Computed values

Formula; Case; Method; Remark; Result
reactant complex of the gas-phase reaction CH3C(O)OH + SiF(OSiH3)3 → HF + Si(OSiH3)3(OC(O)(CH3)); "singlet; second reactant: a molecular model of a fluoride; surface modeled: silica"; ωB97X-D3(BJ); -; "length of the H–O bond that is cleaved in the reaction 0.98 Å; bond order (Mayer) of the H–O bond broken on going from reactants to products 0.94; length of the Si–F bond that is cleaved in the reaction 1.61 Å; bond order (Mayer) of the Si–F bond broken on going from reactants to products 1.04; d(H–F) for the bond formed by the reaction 1.85 Å; MBO(H–F) for the bond formed during the reaction 0.05"
gas-phase reaction Hf(MeCp)2(CH3)2 + HOSiH2OSiH2OH → Hf(OSiH2OSiH2OH)(MeCp)(CH3)2 + MeCpH; "second reactant: a molecular model of a pair of neighbouring silanols; surface modeled: silica; MeCpH: 1-methylcyclopentadiene"; ωB97X-D3(BJ); -; "H-O distance (shorter reacting bond in the second reactant) 0.96 Å; H-O Mayer bond order (shorter reacting bond in the second reactant) 0.94; H-O distance (longer reacting bond in the second reactant) 0.97 Å; H-O Mayer bond order (longer reacting bond in the second reactant) 0.93"
the transition state of the gas-phase reaction CoCp(CO) + Si(OH)(OSiH3)3 → CoH(OSi(OSiH3)3)Cp(CO); "triplet path; second reactant: a molecular model of a lone silanol; surface modeled: silica"; ωB97X-D3(BJ); -; "length of the breaking H–O bond 1.56 Å; H-O Mayer bond order (breaking bond) 0.13; bond-forming Co···H distance 1.47 Å; Mayer bond order of the forming Co-H bond 0.66; bond-forming Co···O distance 1.96 Å; Mayer bond order of the forming Co-O bond 0.56"
transition state of the gas-phase reaction MoOF4 + Si(OH)(OSiH3)3 → Mo(OSi(OSiH3)3)(OH)F4; "singlet path; second reactant: a molecular model of a lone silanol; surface modeled: silica"; ωB97X-V; -; "length of the breaking H–O bond 1.31 Å; H-O Mayer bond order (breaking bond) 0.31; bond-forming Mo···O distance 2.05 Å; Mayer bond order of the forming Mo-O bond 0.67; bond-forming H···O distance 1.15 Å; Mayer bond order of the forming H-O bond 0.57"
the product complex of the gas-phase protolysis Co(acac)2 + HCl → Co(acac)Cl + Hacac; "quartet; Hacac: acetylacetone (enol), acac: acetylacetonate"; ωB97X-D3(BJ); -; "d(H–O) for the bond formed by the reaction 1.00 Å; MBO(H–O) for the bond formed during the reaction 0.90"
gas-phase reaction HF + Si(OH)(OSiH3)3 → H2O + SiF(OSiH3)3; "second reactant: a molecular model of a lone silanol; surface modeled: silica"; ωB97X-D3(BJ); -; "length of the newly formed H–O bond in the first product 0.96 Å; Mayer bond order (MBO) of the newly formed H–O bond in the first product 1.00; new Si–F bond length in the second product 1.58 Å; Mayer bond index for the Si-F bond formed in the second product 1.22; Hirshfeld charge of the reaction-site Si atom in the second product 0.63 e"
the product complex of the gas-phase reaction Hf(CH3O)3Cp + SiH3OH → Hf(OSiH3)(CH3O)2Cp + CH3OH; "singlet; second reactant: a molecular model of a lone silanol, in its smallest model; surface modeled: silica"; ωB97X-D3(BJ); -; "d(H–O) for the bond formed by the reaction 0.98 Å; MBO(H–O) for the bond formed during the reaction 0.90"
gas-phase reaction MoO2Br2 + Si(OOH)(OSiH3)3 → MoO(OOSi(OSiH3)3)(OH)Br2; "second reactant: a molecular model of a hydroperoxide; surface modeled: silica"; ωB97X-D3(BJ); the new group bends back onto the metal, which a surface may not allow; "H–O distance in the product (broken bond) 4.15 Å; H–O Mayer bond order in the product (broken bond) 0.00; r(Mo–O) for the bond formed in the product 1.88 Å; product Mayer bond order for the newly created Mo–O bond 1.04; r(H–O) for the bond formed in the product 0.97 Å; product Mayer bond order for the newly created H–O bond 0.93"
transition state of the gas-phase reaction Mo(MeCp)(CO)(NO) + SiH3OH → MoH(OSiH3)(MeCp)(CO)(NO); "singlet path; second reactant: a molecular model of a lone silanol, in its smallest model; surface modeled: silica"; ωB97X-D3(BJ); -; "length of the breaking H–O bond 1.38 Å; H-O Mayer bond order (breaking bond) 0.28; bond-forming Mo···H distance 1.75 Å; Mayer bond order of the forming Mo-H bond 0.45; bond-forming Mo···O distance 2.14 Å; Mayer bond order of the forming Mo-O bond 0.47"
transition state of the gas-phase reaction Ru(C6H6) + C6H5OH → RuH(OC6H5)(C6H6); "singlet path; second reactant: a molecular model of a phenolic hydroxyl; surface modeled: an oxidised carbon mask, or a resist"; ωB97X-D3(BJ); another of the model's groups binds in the highest saddle, which may lie too low; "length of the breaking H–O bond 1.26 Å; H-O Mayer bond order (breaking bond) 0.45; bond-forming Ru···H distance 1.70 Å; Mayer bond order of the forming Ru-H bond 0.50; bond-forming Ru···O distance 2.20 Å; Mayer bond order of the forming Ru-O bond 0.36"
transition state of the gas-phase reaction Hf(CH3O)3Cp + cyclo[NHSiH2NHSiH2] → Hf(cyclo[NSiH2NHSiH2])(CH3O)2Cp + CH3OH; "singlet path; second reactant: a molecular model of a silazane ring of two Si; surface modeled: silicon nitride"; ωB97X-D3(BJ); -; "bond-forming H···O distance 1.11 Å; Mayer bond order of the forming H-O bond 0.62"
the transition state of the gas-phase silylation Rh(C2H4)2(acac) + SiH4 → Rh(C2H4)2(SiH3) + Hacac; "singlet path, step 2 of 2; Hacac: acetylacetone (enol), acac: acetylacetonate"; ωB97X-D3(BJ); -; "d(H–O) for the bond formed by the reaction 1.44 Å; MBO(H–O) for the bond formed during the reaction 0.26"
the reactant complex of the gas-phase addition WOCl4 + CH3OH → W(CH3O)(OH)Cl4; singlet; ωB97X-D3(BJ); -; "length of the H–O bond that is cleaved in the reaction 0.97 Å; bond order (Mayer) of the H–O bond broken on going from reactants to products 0.94; d(W–O) for the bond formed by the reaction 2.38 Å; MBO(W–O) for the bond formed during the reaction 0.26; d(H–O) for the bond formed by the reaction 4.42 Å; MBO(H–O) for the bond formed during the reaction 0.00"
the gas-phase protolysis RuCl4 + CH3OH → Ru(CH3O)Cl3 + HCl; -; ωB97X-D3(BJ); -; "d(H–O) of the reacting bond in the second reactant 0.96 Å; Mayer bond order in reactant 2 of the H–O bond involved in the reaction 0.98"
reactant complex of the gas-phase reaction Hf(CH3O)(MeCp)2(CH3) + HOSiH2OSiH2OH → Hf(OSiH2OSiH2OH)(MeCp)2(CH3) + CH3OH; "singlet; second reactant: a molecular model of a pair of neighbouring silanols; surface modeled: silica"; ωB97X-D3(BJ); -; "d(H–O) for the bond formed by the reaction 1.79 Å; MBO(H–O) for the bond formed during the reaction 0.07"
transition state of the gas-phase protolysis Pt(acac)2 + HCOOH → Pt(HCOO)(acac) + Hacac; "singlet path; Hacac: acetylacetone (enol), acac: acetylacetonate"; ωB97X-D3(BJ); -; "bond-forming H···O distance 1.78 Å; Mayer bond order of the forming H-O bond 0.09"